First-principles data

[LDA] NbC (space group I4/mmm), Ta substituting for Nb, under +0.75% of biaxial strain in the (001) plane, 1 in 16: density of states within about 0.4 eV of the Fermi level = 0.375 states/eV per atom
[PBE+D3] cubic Cl3FRb4 (space group Pm-3m, #221) (remark: doubtful): hole mass (harmonic mean over directions) = 5.834 m_e
[r²SCAN] CsCl-type LaHg (space group Pm-3m), (110) surface, 13.8 Å film (remark: doubtful: it includes the strain energy of another functional's geometry): surface energy = 0.76 J/m²
[r²SCAN] orthorhombic PdSi, (100) surface plane, film thickness 8.4 Å (remark: doubtful: it includes the strain energy of another functional's geometry): surface energy = 1.64 J/m²
[MS2] Cd6Se5Te (space group P1), neutral Se vacancy (site 5 of 5), 24-atom cell, from the pure elements (remark: doubtful: it includes the strain energy of another functional's geometry): formation energy = 2.91 eV
[GGA-PBE] beta-N4Si3, (0001) surface plane, film thickness 4.4 Å: ionization potential = 5.84 eV
[SevenNet-l3i5 (machine-learned potential)] Hf2ZrTiO8 (space group P-42m), neutral Ti-on-Hf antisite, 24-atom cell, from the pure elements: formation energy = 2.01 eV
[GGA-PBEsol] trigonal CGeSi2 (space group P3m1, #156), substitutional B impurity at the C site (site 2 of 2), dopant: B, 25%: density of states within about 0.4 eV of the Fermi level = 0.162 states/eV per atom
[GGA-PBE] akimotoite (MgO3Si) (space group R-3, #148), (10-11) surface plane, film thickness 7.9 Å: ionization potential = 5.51 eV
[LDA] trigonal HfSeTe (space group P3m1, #156) (remark: doubtful: it includes the strain energy of another functional's geometry): formation energy = -1.06 eV per atom
[PET-OMat-S (machine-learned potential)] tetragonal tantalum arsenide TaAs (space group I41md, #109): formation energy = -0.52 eV per atom
[PET-MAD-S 1.6 (machine-learned potential)] tetragonal BrFNa2 (space group P4/mmm, #123), (110) surface plane, film thickness 5.6 Å: surface energy = 0.03 J/m²
[PET-OMat-S (machine-learned potential)] monoclinic indium gallium aluminum phosphide In3Ga3Al2P8 (space group C2, #5): shear modulus (Hill average) = 40.30 GPa, Young's modulus (Hill average) = 101.6 GPa, highest zone-centre vibration of the computed cell = 424.0 cm⁻¹, energy of mixing from Ga3AlP4 and In3AlP4 in the Pmm2 structure = 6.589 meV/atom
[SevenNet-l3i5 (machine-learned potential)] MgMnGe (space group P4/nmm), (100) surface, 7.8 Å film: surface energy = 1.01 J/m²
[HSE06@PBE] BN, substitutional C impurity at the N site in a sheet, dopant: C, 6.25%: ionization potential = 6.35 eV
[GGA-PBEsol] orthorhombic C2SiW (space group Pmn21, #31), (010) surface plane, film thickness 19.9 Å (remark: doubtful: the cells may differ in a second way, such as a distortion that only some of them made, so their differences needn't come from the stated change): mean distance to the nearest neighbour = 1.907 Å, distance between the film's outermost nuclei = 18.29 Å
[GGA-PBE] orthorhombic Al2As3Ga3P2 (space group Imm2, #44), (100) surface plane, film thickness 6.0 Å: ionization potential = 5.31 eV
[GGA-PBEsol] cubic silver selenide AgSe3 (space group Im-3m, #229) (remark: doubtful): density of states within about 0.4 eV of the Fermi level = 0.461 states/eV per atom
[GGA-PBE] rhombohedral CaHfO6PbZr (space group R3m, #160): volume = 14.5 Å³ per atom
[GGA-PBEsol] rock-salt InTe: density of states within about 0.4 eV of the Fermi level = 0.424 states/eV per atom
[rev-vdW-DF2] rhombohedral cadmium chloride CdCl2 (space group R-3m, #166): mean electron effective mass = 0.35 electron masses
[MACE-MPA-0 (machine-learned potential)] orthorhombic intermetallic VPtNi (space group Pmmm, #47), (110) surface plane, film thickness 4.3 Å: surface energy = 1.73 J/m²
[revPBE] AuGa, (001) film, about 13 Å thick, with Sn for the outermost Ga: density of states within about 0.2 eV of the Fermi level = 0.431 states/eV per atom
[GGA-PBE] orthorhombic AlAsGaN (space group Pmm2, #25), substitutional Si impurity at the Ga site, dopant: Si, 25%: density of states within about 0.4 eV of the Fermi level = 0.146 states/eV per atom
[vdW-DF] 3R-WS2 (space group R3m), sheet, 1 layer: hole mass (harmonic mean over directions) = 2.032 m_e
[GGA-PBE] Pt2GeSi (space group Pmn21), (100) surface, 3.7 Å film: density of states within about 0.2 eV of the Fermi level = 0.489 states/eV per atom
[GGA-PBEsol] hexagonal intermetallic FeCo5 (space group P-6m2, #187), substitutional Mn impurity at the Fe site, dopant: Mn, 25% (remark: doubtful): lattice constant a = 2.456 Å, lattice constant c = 11.93 Å, mean distance from the doped site to its 12 nearest neighbours = 2.450 Å, change in volume per atom = -0.794 %
[GGA-PBEsol] wurtzite GaN, substitutional Sn impurity at the Ga site, sublattice concentration 1/18: substitution energy = 2.96 eV
[PET-OMat-S (machine-learned potential)] Mn4CoIr3Si4 (space group Pm): volume = 13.5 Å³ per atom
[GGA-PBE] tetragonal titanium oxide Ti4O5 (space group I4/m, #87), (100) surface plane, film thickness 13.3 Å: density of states within about 0.2 eV of the Fermi level = 0.449 states/eV per atom
[GGA-PBEsol] orthorhombic scandium aluminum nitride Sc3AlN4 (space group Pmmm, #47), neutral Sc-on-Al antisite, biaxial ε∥ = +0.75% in (100) ({110} in cubic indices), 32 atoms/cell: mean outward shift of the defect site's first shell of neighbours = 0.061 Å, largest shift of a host atom = 0.074 Å
[GGA-PBE] trigonal CGeSiSn (space group P3m1, #156), (11-20) surface plane, film thickness 5.6 Å: work function = 4.87 eV